Simulation summary

An O atom (bonded to 2 In and 1 Ga; 2.88 Å from the defect) at an O vacancy holding one H (charge -1; as H on metal; the missing O was bonded to 1 In, 1 Ga and 1 Zn; nearest metals Ga at 1.5 Å, In at 1.9 Å, Zn at 2.4 Å, Ga at 3.4 Å and Ga at 3.6 Å) in amorphous In-Ga-Zn-O (In:Ga:Zn = 2:1:1) was studied in LAK on r²SCAN geometries (remark: such values missed their lab check; a learned potential made the glass; it may ionize in a larger cell; metals trap two of the electrons, and in HSE06 such forms are almost never as stable as charge +1), where its quadrupole coupling C_Q of ¹⁷O equals 4.47 MHz.
An O atom (bonded to 1 In, 1 Ga and 2 Zn; 2.48 Å from the defect) at an O vacancy with one H 2.7 Å away (charge -1; as H on metal; the missing O was bonded to 1 In and 2 Zn; the metals nearest to the vacant site are Zn at 1.2 Å, Zn at 1.8 Å, In at 2.3 Å, Ga at 2.9 Å and Ga at 2.9 Å) in InGaZnO<sub>4</sub> in the amorphous state was studied in LAK on r²SCAN geometries (remark: such values missed their lab check; a learned potential made the glass; metals trap two of the electrons, and in HSE06 such forms are almost never as stable as charge +1), where its quadrupole coupling C_Q of ¹⁷O equals -2.98 MHz.
An O atom (bonded to 1 Ga and 3 Zn; to 1 Ga and 2 Zn without the defect; 3.15 Å from the defect) at interstitial H (charge -1; as a hydroxyl; nearest metals Zn at 2.2 Å, Zn at 2.4 Å, Zn at 2.4 Å, Zn at 2.4 Å and Zn at 2.8 Å) in amorphous Ga-Zn oxide (Ga:Zn = 1:5) was studied in LAK on r²SCAN geometries (remark: such values missed their lab check; a learned potential made the glass; it may ionize in a larger cell; metals trap two of the electrons, and in HSE06 such forms are almost never as stable as charge +1; includes a lasting rearrangement of the glass), where its quadrupole coupling C_Q of ¹⁷O equals 3.08 MHz.
Within DFT (r2SCAN), an O atom (bonded to 3 Ga; 3.23 Å from the defect) at an O vacancy with one H 3.0 Å away (charge +1; as H on metal; the missing O was bonded to 2 In and 2 Ga; the metals nearest to the vacant site are In at 2.2 Å, Ga at 2.4 Å, Ga at 2.4 Å, In at 2.8 Å and Ga at 3.4 Å) in non-crystalline In-Ga oxide of metal composition In:Ga = 1:1 (remark: such values missed their lab check; a learned potential made the glass) is found to have a quadrupole coupling C_Q of ¹⁷O of 5.16 MHz and a field-gradient asymmetry η of 0.40.
An O atom (bonded to 2 In and 2 Zn at 1.94 to 2.24 Å) (the higher in coupling of 2 such) in non-crystalline In-Zn oxide of metal composition In:Zn = 2:1 (defect-free, melt-quenched sample 7) was studied in HSE06 on r²SCAN geometries (remark: such values missed their lab check; a learned potential made the glass), where its quadrupole coupling C_Q of ¹⁷O equals -2.05 MHz.
Within HSE06 on r²SCAN geometries, an O atom (bonded to 1 Ga and 2 Zn; to 1 Ga and 3 Zn without the defect; 1.62 Å from the defect) at interstitial H (charge -1; as a hydroxyl; nearest metals Zn at 2.4 Å, Ga at 2.5 Å, Ga at 2.5 Å, Ga at 2.6 Å and Zn at 3.3 Å) in amorphous In-Ga-Zn-O (In:Ga:Zn = 2:1:3) (remark: such values missed their lab check; a learned potential made the glass; metals trap two of the electrons, and in HSE06 such forms are almost never as stable as charge +1; includes a lasting rearrangement of the glass) is found to have a quadrupole coupling C_Q of ¹⁷O of -3.84 MHz.
An O atom (bonded to 2 In and 1 Zn; 3.70 Å from the defect) at interstitial H (charge -1; as H on metal; nearest metals Zn at 1.7 Å, In at 2.0 Å, Ga at 3.0 Å, In at 3.3 Å and Zn at 3.4 Å) in amorphous In-Ga-Zn-O (In:Ga:Zn = 3:2:1) was studied in HSE06 on r²SCAN geometries (remark: such values missed their lab check; a learned potential made the glass; usually not the lowest form at this charge; includes a lasting rearrangement of the glass), where its quadrupole coupling C_Q of ¹⁷O equals 4.86 MHz.
An O atom (bonded to 2 Ga and 2 Zn; 3.18 Å from the defect) at an O vacancy holding one H (charge -1; as H on metal; the missing O was bonded to 2 Ga and 2 Zn; nearest metals Ga at 1.8 Å, Zn at 2.1 Å, Zn at 2.1 Å, Ga at 2.4 Å and Ga at 3.3 Å) in non-crystalline Ga-Zn oxide of metal composition Ga:Zn = 2:1 was studied in DFT (r2SCAN) (remark: such values missed their lab check; a learned potential made the glass; metals trap two of the electrons; includes a lasting rearrangement of the glass), where its quadrupole coupling C_Q of ¹⁷O equals 2.26 MHz and its field-gradient asymmetry η equals 0.87.
Within DFT (r2SCAN), an O atom (bonded to 3 In and 1 Ga at 2.02 to 2.36 Å) in amorphous In-Ga oxide (In:Ga = 3:1) (defect-free, quenched sample 8) (remark: such values missed their lab check; a learned potential made the glass) is found to have a quadrupole coupling C_Q of ¹⁷O of 2.03 MHz and a field-gradient asymmetry η of 0.53.
An O atom (bonded to 3 Ga at 1.81 to 2.08 Å) in amorphous In-Ga-Zn-O (In:Ga:Zn = 1:4:1) (defect-free, melt-quenched sample 6) was studied in DFT (r2SCAN) (remark: such values missed their lab check; a learned potential made the glass), where its quadrupole coupling C_Q of ¹⁷O equals 5.10 MHz and its field-gradient asymmetry η equals 0.76.
An O atom (bonded to 2 Ga and 1 Zn; to 1 In, 2 Ga and 1 Zn without the defect; 2.36 Å from the defect) at an O vacancy (charge +2; the missing O was bonded to 2 Ga and 1 Zn; nearest metals Ga at 1.9 Å, Zn at 2.3 Å, Ga at 2.6 Å, Zn at 3.2 Å and Zn at 3.2 Å) in amorphous In-Ga-Zn oxide (In:Ga:Zn = 1:2:1) was studied in LAK on r²SCAN geometries (remark: such values missed their lab check; a learned potential made the glass), where its quadrupole coupling C_Q of ¹⁷O equals 4.77 MHz.
Within LAK on r²SCAN geometries, an O atom (bonded to 1 Ga and 2 Zn; 2.93 Å from the defect) at an O vacancy (charge 0; the missing O was bonded to 2 In, 1 Ga and 1 Zn; nearest metals Ga at 1.6 Å, In at 1.9 Å, Zn at 2.3 Å, In at 2.7 Å and Ga at 3.0 Å) in amorphous In-Ga-Zn-O (In:Ga:Zn = 1:1:2) (remark: such values missed their lab check; a learned potential made the glass; includes a lasting rearrangement of the glass) is found to have a quadrupole coupling C_Q of ¹⁷O of 4.31 MHz.